First-principles data

With r2SCAN+rVV10, we obtain for NH4CdCl3-type RbSnI3 a density ρ of 4.52 g cm⁻³, a decomposition energy (negative if stable) of 15 meV/atom and a cohesive energy Ec of 2.74 eV/atom.
With r2SCAN, we obtain for SrCoAl4 in Cmcm a density ρ of 3.78 g cm⁻³, a decomposition energy (negative if stable) of 154 meV/atom, a cohesive energy Ec of 3.72 eV/atom and a DOS(EF) of 0.43 per eV per atom.
With r2SCAN, we obtain for NaTi7N8 in No. 225 a density ρ of 5.08 g cm⁻³, a decomposition energy (negative if stable) of 25 meV/atom, a cohesive energy Ec of 6.26 eV/atom and a DOS(EF) of 0.34 per eV per atom.
Calculations on HfReSi in No. 189 with r2SCAN yield a density ρ of 13.89 g cm⁻³, a decomposition energy (negative if stable) of -226 meV/atom, a cohesive energy Ec of 7.03 eV/atom and a DOS(EF) of 0.22 per eV per atom.
With r2SCAN, we obtain for MgPt4P in No. 123 a density ρ of 13.91 g cm⁻³, a decomposition energy (negative if stable) of 160 meV/atom, a cohesive energy Ec of 5.16 eV/atom and a DOS(EF) of 0.74 per eV per atom.
With r2SCAN, we obtain for Ni4B3 in C2221 a density ρ of 7.58 g cm⁻³, a decomposition energy (negative if stable) of -19 meV/atom, a cohesive energy Ec of 5.59 eV/atom and a DOS(EF) of 0.28 per eV per atom. In experiments on Ni4B3 (phase not stated), the density is 7.56 g/cm³ (X-ray).
Calculations on KNiV3O9 in No. 188 with PBEsol yield a density ρ of 3.06 g cm⁻³.
With r2SCAN+U, we obtain for Cu3VO4 in No. 21 a density ρ of 4.57 g cm⁻³ and a decomposition energy (negative if stable) of 70 meV/atom.
Calculations on Ta41Sb6Se10 in No. 5 with r2SCAN yield a density ρ of 12.86 g cm⁻³, a decomposition energy (negative if stable) of 71 meV/atom, a cohesive energy Ec of 6.72 eV/atom and a DOS(EF) of 0.58 per eV per atom.
With r2SCAN, we obtain for Ti2AuO in No. 194 a density ρ of 9.50 g cm⁻³, a decomposition energy (negative if stable) of 167 meV/atom, a cohesive energy Ec of 5.39 eV/atom and a DOS(EF) of 0.73 per eV per atom.
With r2SCAN, we obtain for BaTa2MoO6 in No. 189 a density ρ of 7.88 g cm⁻³, a decomposition energy (negative if stable) of 186 meV/atom and a cohesive energy Ec of 6.80 eV/atom.
Calculations on Sr2MgTeO6 in No. 12 with r2SCAN yield a density ρ of 5.65 g cm⁻³, a decomposition energy (negative if stable) of -64 meV/atom and a cohesive energy Ec of 5.01 eV/atom.
With r2SCAN, we obtain for RbCuZrS3 in No. 11 a density ρ of 3.93 g cm⁻³, a decomposition energy (negative if stable) of 15 meV/atom and a cohesive energy Ec of 4.68 eV/atom.
Calculations on LaAg2Cd8Sn in No. 141 with r2SCAN yield a density ρ of 8.55 g cm⁻³, a decomposition energy (negative if stable) of 47 meV/atom, a cohesive energy Ec of 1.97 eV/atom and a DOS(EF) of 0.29 per eV per atom.
Calculations on La3Tl in No. 221 with r2SCAN yield a density ρ of 7.88 g cm⁻³, a decomposition energy (negative if stable) of 3 meV/atom, a cohesive energy Ec of 3.79 eV/atom and a DOS(EF) of 1.13 per eV per atom.
With r2SCAN, we obtain for KBaPd6 in No. 187 a density ρ of 8.51 g cm⁻³, a decomposition energy (negative if stable) of 41 meV/atom, a cohesive energy Ec of 3.70 eV/atom and a DOS(EF) of 0.93 per eV per atom.
Calculations on RbIn9As8Te2 in P42/mmc with r2SCAN+rVV10 yield a density ρ of 5.48 g cm⁻³, a decomposition energy (negative if stable) of 11 meV/atom and a cohesive energy Ec of 3.16 eV/atom.
Calculations on CsSc2PaS4 in P63/mmc with r2SCAN yield a density ρ of 5.45 g cm⁻³, a decomposition energy (negative if stable) of 19 meV/atom, a cohesive energy Ec of 5.30 eV/atom and a DOS(EF) of 0.39 per eV per atom.
With r2SCAN+U, we obtain for 2H-CuScO2 a density ρ of 4.57 g cm⁻³.
Calculations on marcasite-type NiSe2 in Pnnm with r2SCAN yield a density ρ of 6.42 g cm⁻³, a decomposition energy (negative if stable) of -32 meV/atom and a cohesive energy Ec of 3.56 eV/atom. Measurements on NiSe2 (Pnnm) find a density of 6.72 g/cm³ (kullerudite, calculated from X-ray cell).
With r2SCAN, we obtain for LaBiW2O9 in No. 14 (no spin) a density ρ of 8.04 g cm⁻³ and a cohesive energy Ec of 6.15 eV/atom.
Calculations on CeHfSi2O8 in No. 119 with r2SCAN yield a density ρ of 5.95 g cm⁻³, a decomposition energy (negative if stable) of 48 meV/atom and a cohesive energy Ec of 6.90 eV/atom.
Calculations on Sr4Al2Ge2S3 in No. 164 with r2SCAN+rVV10 yield a density ρ of 3.87 g cm⁻³, a decomposition energy (negative if stable) of 3 meV/atom and a cohesive energy Ec of 4.54 eV/atom.
Calculations on OsIr2 in No. 63 with r2SCAN+rVV10 yield a density ρ of 22.68 g cm⁻³, a decomposition energy (negative if stable) of 24 meV/atom, a cohesive energy Ec of 7.91 eV/atom and a DOS(EF) of 0.74 per eV per atom.